## monoclinic hafnium zirconate (HfZrO4) (space group Pc), complex formed by a vacant O site and a C substitutional on O, polar orthorhombic phase, Hf and Zr in alternate (001) planes, charge 0, on the O site with 2 Zr at 2.03 to 2.16 Å and 1 Hf at 2.13 Å and the O site with 2 Zr at 2.04 to 2.16 Å and 1 Hf at 2.13 Å, atom: Zr with 1 C at 2.11 Å and 5 O at 2.12 to 2.22 Å, 2.1 Å from the defect
HSE06 ΔSCF on r2SCAN geometries results
remark: such values missed their lab check, which had only other elements
Zr 3d binding energy shift with respect to the pristine bulk: -1.03 eV

## tetragonal zirconium(IV) silicate (ZrSiO4) (space group I41/amd), zirconium–oxygen divacancy, charge -2, atom: Zr with 7 O at 1.98 to 2.44 Å, 2.3 Å from the defect
HSE06 ΔSCF on r2SCAN geometries results
remark: such values missed their lab check, which had only other elements
Zr 3d binding energy shift with respect to the pristine bulk: -0.37 eV

## a-Hf0.5Zr0.5O2/a-SiO2 stack, Zr atom (bonded to 7 O at 2.04 to 2.36 Å; 0.3 Å into the amorphous Hf0.5Zr0.5O2 from the interface) in a stack
HSE06 ΔSCF results
remark: atoms' shifts narrowly missed their lab check; one small model of the interface
Zr 3d CLS vs. mean BE inside a-Hf0.5Zr0.5O2: 0.85 eV

## m-zirconium(IV) oxide, N at an interstitial site, charge -1, on the O site with 3 Zr at 2.05 to 2.16 Å, atom: Zr with 1 N at 2.11 Å and 7 O at 2.12 to 2.32 Å, 2.1 Å from the defect
PBEsol ΔSCF on r2SCAN geometries results
remark: such values missed their lab check, which had only other elements
Zr 3d binding energy shift with respect to the pristine bulk: -0.52 eV

## monoclinic ZrO2(010) between TiN(001) electrodes with 5.5 more O per nm², Zr atom (bonded to 7 O at 2.09 to 2.39 Å; 2.3 Å from the defect's centre; 3.1 Å into the monoclinic ZrO2(010) from the electrode's outer plane) at an O vacancy (2.0 Å into the monoclinic ZrO2(010) from the electrode's outer plane) in a stack
PBEsol ΔSCF on r2SCAN geometries results
remark: atoms' shifts narrowly missed their lab check; one small model of the interface; includes a wider rearrangement of the stack; atoms move off their sites; the defect has rebonded away from its first site; without the defect, a final state screened by an electron from the metal, up to 1 eV under the poorly screened one; a final state screened by an electron from the metal, up to 1 eV under the poorly screened one
Zr 3d chemical shift relative to the same atom in the absence of the defect: 0.16 eV
Zr 3d core-level shift in the initial-state approximation, with respect to the same atom in the absence of the defect: 0.24 eV
ΔEB^final(Zr 3d), screening term only, vs. the same atom without the defect: -0.08 eV

## a-ZrO2/a-Al2O3 stack, Zr atom (bonded to 5 O at 1.97 to 2.29 Å; 2.1 Å from the defect's centre; 0.4 Å into the amorphous ZrO2 from the interface) at an O vacancy (charge 0; 0.3 Å into the amorphous Al2O3 from the interface) in a stack
r2SCAN ΔSCF on HSE06 geometries results
remark: atoms' shifts narrowly missed their lab check; one small model of the interface
Zr 3d CLS vs. mean BE inside defect-free a-ZrO2: -0.85 eV

## amorphous ZrO2 between Pt(111) electrodes, Zr atom (bonded to 6 O at 1.99 to 2.43 Å and 1 Pt at 3.26 Å; 2.9 Å into the amorphous ZrO2 from the electrode's outer plane) in a stack
LAK ΔSCF on r2SCAN geometries results
remark: atoms' shifts narrowly missed their lab check; one small model of the interface; the shift's zero is unsure by a few tenths of an eV
Zr 3d CLS vs. mean BE in a-ZrO2 at 3–5.5 Å from the metal: -0.40 eV

## monoclinic hafnium(IV) oxide, complex formed by a vacant O site and a Zr substitutional on Hf, charge 0, on the O site with 4 Hf at 2.14 to 2.25 Å, atom: Zr with 6 O at 2.05 to 2.25 Å, part of the defect
r2SCAN ΔSCF results
remark: such values missed their lab check, which had only other elements; less sure, as charge may have moved towards the hole
Zr 3d core-level shift with respect to Zr_Hf in the 0 charge state: -0.99 eV
final-state relaxation contribution to the Zr 3d BE shift (reference: Zr on the Hf sublattice at charge 0): -0.53 eV